According to r²SCAN-D4//PBE0-D3(BJ), the gas-phase reaction Si(NEtMe)4 → SiH(NEtMe)3 + MeN=CHMe (remark: not checked against measurements) has a ΔH(298 K) of reaction of 145.8 kJ/mol.
According to CCSD(T)//ωB97X-D3(BJ), the gas-phase silylation reaction BCl3 + SiHCl3 → BCl2SiCl3 + HCl (remark: not checked against measurements) has a molar reaction enthalpy ΔrH at T = 298 K of 86.3 kJ/mol.
At the ωB97M(2)//PBE0-D3(BJ) level, the gas-phase reaction Cd(NEt2)2 → Cd(NHEt)(NEt2) + C2H4 (remark: not checked against measurements) shows a ΔH(298 K) of reaction of 85.8 kJ/mol.
According to PBE0-D3(BJ)//ωB97X-D3(BJ), the formation of PtH(SiHCl2)Cl2(CO)2 from PtCl2(CO)2 and SiH2Cl2 by gas-phase oxidative addition (remark: the same calculation in ωB97M-V missed its lab check on transition metals' reaction enthalpies) has a molar reaction enthalpy ΔrH at T = 298 K of 21.8 kJ/mol.
At the PBE0-D3(BJ) level, the gas-phase reaction SiCl3N(CH3)2 → CH3NCH2 + SiHCl3 (remark: not checked against measurements) shows an enthalpy change for the reaction at 298 K of 176.5 kJ/mol and a reaction entropy change, ΔSr, at 298 K and 1 bar of 162 J/(mol K).
According to CCSD(T)//PBE0-D3(BJ), the gas-phase reaction Zn(nPr)Cl → ZnHCl + propene (remark: not checked against measurements) has a ΔH(298 K) of reaction of 107.8 kJ/mol.
According to r²SCAN-D4//ωB97X-D3(BJ), the gas-phase ligand-exchange reaction Pt(CH3)2(CO)2 + Si2H6 → PtH(CH3)(CO)2 + CH3SiH2SiH3 (remark: not checked against measurements) has a molar reaction enthalpy ΔrH at T = 298 K of -39.3 kJ/mol.
At the r²SCAN-D4//PBE0-D3(BJ) level, the gas-phase reaction Ti(tBu)4 → TiH(tBu)3 + Me2C=CH2 (remark: not checked against measurements) shows a ΔH(298 K) of reaction of 95.8 kJ/mol.
According to CCSD(T)//PBE0-D3(BJ), the gas-phase reaction SiMe2Cl2 + H2O → SiMe2Cl(OH) + HCl has a ΔH(298 K) of reaction of -6.6 kJ/mol.
According to ωB97M-V//PBE0-D3(BJ) in PySCF, the gas-phase reaction AlMe2(tBu) → AlHMe2 + Me2C=CH2 (remark: not checked against measurements) has a ΔH(298 K) of reaction of 88.1 kJ/mol.
According to rev-vdW-DF2//PBE0-D3(BJ), the gas-phase reaction Al(C2H5)2(EtCp) → Al(EtCp) + CH3CH2CH2CH3 (remark: not checked against measurements) has an enthalpy change for the reaction at 298 K of 6.7 kJ/mol.
At the ωB97M-V//ωB97X-D3(BJ) level, the formation of CuHCl2 from CuCl and HCl by gas-phase oxidative addition (remark: this method missed its lab check on transition metals' reaction enthalpies; a species has a lower, rearranged form; a species is a high-lying triplet, not what would really form) shows a molar reaction enthalpy ΔrH at T = 298 K of 197.9 kJ/mol, a reaction free energy ΔG at 100 °C and 1 bar of 235.0 kJ/mol, a reaction free energy ΔG at 200 °C and 1 bar of 245.5 kJ/mol, a reaction free energy ΔG at 300 °C and 1 bar of 255.8 kJ/mol and a reaction free energy ΔG at 400 °C and 1 bar of 266.1 kJ/mol.
At the ωB97M(2)//PBE0-D3(BJ) level, the gas-phase reaction WCp2H2 + NH3 → WCpH2(NH2) + CpH (remark: not checked against measurements) shows a ΔH(298 K) of reaction of 225.8 kJ/mol.
At the PW6B95-D3(BJ)//ωB97X-D3(BJ) level, the gas-phase reaction MoO2Br2 + Si(OH)(CH3)(OSiH3)2 → MoO(OSi(CH3)(OSiH3)2)(OH)Br2 (second reactant: a molecular model of a silanol beside a methyl; surface modeled: a low-k organosilicate) (remark: not checked against measurements; the new group bends back onto the metal, which a surface may not allow) shows a molar reaction enthalpy ΔrH at T = 298 K of -37.8 kJ/mol.
According to ωB97M-V//PBE0-D3(BJ), the gas-phase reaction MoOBr3 + H2 → Mo(O)HBr2 + HBr (remark: not checked against measurements) has a ΔH(298 K) of reaction of 81.1 kJ/mol, a ΔG_rxn at 298 K and 1 bar of 73 kJ/mol, a ΔG_rxn at 500 K and 1 bar of 66 kJ/mol and a ΔG_rxn at 700 K and 1 bar of 60 kJ/mol.
At the PW6B95-D3(BJ)//ωB97X-D3(BJ) level, the gas-phase ligand exchange ZrCl4 + BH3 → ZrHCl3 + BH2Cl (remark: not checked against measurements) shows a molar reaction enthalpy ΔrH at T = 298 K of 99.3 kJ/mol.